Calculated properties

[r2SCAN+rVV10] triclinic YGaI2Cl2 (P-1): volume = 35.0 Å³ per atom
[optPBE-vdW] monoclinic Pt3Al5 (C2/m): volume = 15.8 Å³ per atom
[PET-OMAD-S (machine-learned potential)] rhombohedral Sb3S4 (R-3m) (remark: doubtful: it includes the strain energy of another functional's geometry): formation energy = -0.16 eV per atom
[PBEsol] hexagonal Mg3S2Se (P6_3mc), at 2 GPa: median energy of the optical transitions = 6.584 eV
[r2SCAN] NaInAsH (P63mc): volume = 21.3 Å³ per atom
[rVV10] triclinic C4H20B4Cl2N2O6 (P-1), at 3 GPa: theoretical smallest direct gap = 3.749 eV
[HSE06+D3] SbAlCl6 (C2/m), -1% biaxial strain in the (010) plane: longest distance from Sb to its first shell of neighbours = 2.317 Å, strain normal to the (010) plane = 1.446 %
[PBEsol] TiTa4Mn5 (P4/mmm): lowest optical phonon at the zone centre (negative if imaginary) = 49.26 cm⁻¹
[GW (G₀W₀@HSE06)] trigonal TiSn2O6 (P-31m), using the ZrSn2O6 cell parameters: theoretical smallest direct gap = 4.042 eV
[HSE06] gamma TiAl: volume = 16.0 Å³ per atom
[SevenNet-0 (machine-learned potential)] rhombohedral TlVF6 (R-3) (remark: doubtful: it relaxed to a cell whose proportions differ from the given one's by over 8%): lowest optical phonon at the zone centre (negative if imaginary) = 15.19 cm⁻¹
[SevenNet-0 (machine-learned potential)] AgCa2GaTe4 (I-42m): volume = 38.1 Å³ per atom
[r2SCAN] CeLi2In (P4/mmm), +3% shear strain between [001] and [100]: theoretical band gap = 0.00 eV
[r2SCAN] tetragonal MoCu2 (I4/mmm): volume = 12.9 Å³ per atom
[r2SCAN+D3(BJ)] CdI2-type HfSe2, ε = +4.5% along [1-100], all other strain components zero: hole mass (harmonic mean over directions) = 0.606 m_e, uniaxial stress, positive in tension = 5.186 GPa
[PBEsol] tetragonal TiSnO4 (I-4m2): shear modulus (Hill average) = 46.93 GPa, Young's modulus (Hill average) = 129.5 GPa, elastic constant C11 = 313.3 GPa, elastic constant C12 = 108.0 GPa, elastic constant C13 = 140.2 GPa
[CAM-B3LYP] Rb2LiHoF6 (Fm-3m): net magnetic moment = 0.40 μB per atom
[LAK] anticotunnite Li2O, at 16 GPa: theoretical smallest direct gap = 8.761 eV
[PBEsol] orthorhombic MnFe8Pt2Ni (Pmm2) (remark: doubtful): formation energy = -0.03 eV per atom
[HSE06] rhombohedral Y3Cd2Al7 (R-3m): density of states within about 0.4 eV of the Fermi level = 0.278 states/eV per atom
[LDA] monoclinic ordered Rb2Cd0.5Zn0.5Sn (C2/m): formation energy = -0.20 eV per atom
[r2SCAN+rVV10] 6R-TaSe2 (R3m): density of states within about 0.2 eV of the Fermi level = 0.599 states/eV per atom
[v2-sregTM] tetragonal ordered In0.4Ga0.2Al0.4N (I-4m2): theoretical band gap = 1.09 eV
[r2SCAN] monoclinic Mg2AgGaTe3Se (Cm): density = 4.696 g/cm³, mean distance to the nearest neighbour = 2.582 Å, lattice constant a = 8.936 Å, lattice constant b = 8.961 Å, lattice constant c = 7.502 Å, β of the conventional cell = 125.9 °